{"formula": "ZrHfZn", "sg": "I4mm", "xc": "PET-MAD-S 1.6 (machine-learned potential)", "bulk modulus [GPa]": 98}
{"formula": "FrBe2BO3F2", "sg": "R32, rhombohedral", "xc": "DFT (PBEsol)", "bulk modulus [GPa]": 58}
{"formula": "ZnSiN2", "sg": "R-3m", "xc": "DFT (PBEsol)", "bulk modulus [GPa]": 252}
{"formula": "CuAgSb", "sg": "P4/nmm", "xc": "DFT (PBEsol)", "bulk modulus [GPa]": 100}
{"formula": "Na2TeBr4I2", "sg": "C2/m, monoclinic", "xc": "DFT (PBEsol)", "bulk modulus [GPa]": 13}
{"formula": "HgZn7S7Se", "sg": "P3m1, trigonal", "xc": "DFT (PBEsol)", "bulk modulus [GPa]": 73}
{"formula": "BaRaCaSeO6", "sg": "F-43m, cubic", "xc": "PBEsol+D3(BJ)", "bulk modulus [GPa]": 128}
{"formula": "TiCuZnGa", "sg": "Pmmm, orthorhombic", "xc": "PET-OMat-S (machine-learned potential)", "bulk modulus [GPa]": 113}
{"formula": "YScN2", "sg": "Pmmn, orthorhombic", "xc": "DFT (PBEsol)", "bulk modulus [GPa]": 188}
{"formula": "BaScCu2Ge2", "sg": "P-3m1", "xc": "PET-OMat-S (machine-learned potential)", "bulk modulus [GPa]": 66}
{"formula": "KCd2BO3BrCl", "sg": "R3, rhombohedral", "xc": "DFT (PBEsol)", "bulk modulus [GPa]": 23}
{"formula": "Zn2SO", "sg": "Pm", "xc": "N12", "bulk modulus [GPa]": 104}
{"formula": "Ru2Rh3Al5", "sg": "P4/mmm, tetragonal", "xc": "DFT (PBEsol)", "bulk modulus [GPa]": 215}
{"formula": "SnGe7C2", "sg": "I-4m2", "xc": "DFT (PBEsol)", "bulk modulus [GPa]": 83}
{"formula": "TaNbFe", "sg": "Imma, orthorhombic", "xc": "HISS", "bulk modulus [GPa]": 232}
{"formula": "CsNa2BN2", "sg": "I4/mmm, tetragonal", "xc": "PET-MAD-S 1.6 (machine-learned potential)", "bulk modulus [GPa]": 43}